Computed values

Formula; Space group; System; Theory; Remark; Result
CaNi2P2; I4/mmm; (100) surface, 5.8 Å film; PBEsol; -; density of electronic states g(E) within roughly 0.2 eV on either side of the Fermi level 0.462 states/eV per atom
CoMnSb4 (110); P2/m; 5.7 Å film; PBEsol; -; "density of electronic states g(E) within roughly 0.2 eV on either side of the Fermi level 0.559 states/eV per atom; spin polarization near the Fermi level -22.18 %; largest local magnetic moment (spin contribution) 0.397 Bohr magnetons"
CaGa2; P63/mmc; (10-10) surface, 3.8 Å film; r2SCAN; -; density of electronic states g(E) within roughly 0.2 eV on either side of the Fermi level 0.600 states/eV per atom
TiWN; P3m1; (11-20) surface, 7.5 Å film; revPBE; -; density of electronic states g(E) within roughly 0.2 eV on either side of the Fermi level 0.658 states/eV per atom
MoGeSi; I4mm; (110) surface, 4.6 Å film; PBEsol; -; density of electronic states g(E) within roughly 0.2 eV on either side of the Fermi level 0.726 states/eV per atom
Co6Fe (11-20); R-3m; 4.9 Å film; PBEsol; -; "density of electronic states g(E) within roughly 0.2 eV on either side of the Fermi level 1.171 states/eV per atom; spin polarization near the Fermi level -68.73 %; largest local magnetic moment (spin contribution) 2.894 Bohr magnetons"
chromium disilicide (CrSi2); I4/mmm; (110) surface, 13.1 Å film; PW91; doubtful; density of electronic states g(E) within roughly 0.2 eV on either side of the Fermi level 0.548 states/eV per atom
NiCoB2 (100); Pmn21; 5.9 Å film; LDA; -; density of electronic states g(E) within roughly 0.2 eV on either side of the Fermi level 0.614 states/eV per atom